Computed values

At the r2SCAN+rVV10 level, the (210) surface plane of AgSe2 (Pa-3) shows a surface energy γ of 0.55 J/m^2.
At the r2SCAN level, the (201) surface of Li2S2 (P42/mnm) shows a surface energy γ of 0.42 J/m^2.
According to r2SCAN, the (203) surface plane of UBa4N4 (C2/m) has a surface energy γ of 0.36 J/m^2.
At the r2SCAN+rVV10 level, the (105) surface of AgCdInSe3 (I-42d) shows a surface energy γ of 0.50 J/m^2.
At the r2SCAN level, the (20-1) surface of Sc5HfN5 (C2/m) shows a surface energy γ of 1.48 J/m^2.
According to r2SCAN, the (101) surface of CaGa2GeN4 (I-42m) has a surface energy γ of 1.66 J/m^2.
According to r2SCAN+U, the (010) surface plane of NbCrCa2O6 (P21/c) has a surface energy γ of 1.53 J/m^2.
At the r2SCAN level, the (21-30) surface plane of Al2Cu3Sc (P63/mmc) shows a surface energy γ of 1.66 J/m^2.
At the r2SCAN+rVV10 level, the (010) surface plane of In2ZnCu2S5 (Cm) shows a surface energy γ of 0.70 J/m^2.
At the r2SCAN level, the (20-1) surface plane of AlSc2N (C2/c) shows a surface energy γ of 1.66 J/m^2.
At the r2SCAN+rVV10 level, the (01-12) surface plane of Ir3HoGe7 (R-3c) shows a surface energy γ of 1.68 J/m^2.
At the r2SCAN level, the (010) surface plane of GaCd2CuS4 (Cm) shows a surface energy γ of 0.34 J/m^2.
According to r2SCAN, the (010) surface plane of SnAuBa (Imm2) has a surface energy γ of 0.70 J/m^2.
At the PBEsol level, the (210) surface plane of Bi4Ti4Hf (I4/m) shows a surface energy γ of 0.66 J/m^2.
At the r2SCAN level, the (11-2) surface plane of Sb3S4Cl (Cc) shows a surface energy γ of 0.10 J/m^2.
At the r2SCAN+rVV10 level, the (102) surface plane of Na5AsS4Br2 (Amm2) shows a surface energy γ of 0.38 J/m^2.